Simulation summary

Calculations on N in an interstitial position in cubic Tb-Ru-Ga compound TbRuGa₃ (Pm3̄m, cubic) with r2SCAN meta-GGA (remark: sensitive to the k-mesh) yield a binding energy of a single interstitial N atom of 0.37 eV.
Calculations on interstitial N in Zr3O (R-3c) with r2SCAN meta-GGA yield a binding energy of a single interstitial N atom of 3.59 eV, a lattice volume expansion due to a single nitrogen interstitial of 1.7 Å³ and a M_tot(host cell + one N atom) − M_tot(host cell) of 0.00 μB.
Calculations on a N self-interstitial in Zr₂AlN MAX phase with r2SCAN meta-GGA yield a binding energy of a single interstitial N atom of 1.81 eV, a lattice volume expansion due to a single nitrogen interstitial of 3.2 Å³ and a M_tot(host cell + one N atom) − M_tot(host cell) of 0.00 μB.
With r2SCAN meta-GGA, we obtain for N in an interstitial position in orthorhombic Sm-Ru compound Sm₃Ru (Pnma, orthorhombic) (remark: 4f moments left out) a binding energy of a single interstitial N atom of 3.23 eV, a lattice volume expansion due to a single nitrogen interstitial of -0.5 Å³ and a M_tot(host cell + one N atom) − M_tot(host cell) of 0.00 μB.
Calculations on N in an interstitial position in hexagonal Hf₂GaC (hafnium gallium carbide) (P6₃/mmc, hexagonal) with r2SCAN meta-GGA yield a binding energy of a single interstitial N atom of 0.65 eV, a lattice volume expansion due to a single nitrogen interstitial of 3.8 Å³ and a M_tot(host cell + one N atom) − M_tot(host cell) of 0.00 μB.
With r2SCAN meta-GGA, we obtain for N in an interstitial position in rhombohedral ordered Ga₀.₅Al₁.₅O₃ (R3̄, rhombohedral) a binding energy of a single interstitial N atom of -6.50 eV, a lattice volume expansion due to a single nitrogen interstitial of 10.8 Å³ and a M_tot(host cell + one N atom) − M_tot(host cell) of 1 μB.
Calculations on interstitial N in CaAl2O4 (P21/c) with r2SCAN meta-GGA (remark: with one O atom pushed out of its site) yield a binding energy of a single interstitial N atom of -4.12 eV and a lattice volume expansion due to a single nitrogen interstitial of 7.8 Å³.
With r2SCAN meta-GGA, we obtain for interstitial N in NiCu15 (P-6m2) a binding energy of a single interstitial N atom of -1.26 eV, a lattice volume expansion due to a single nitrogen interstitial of 9.3 Å³ and a M_tot(host cell + one N atom) − M_tot(host cell) of 0.00 μB.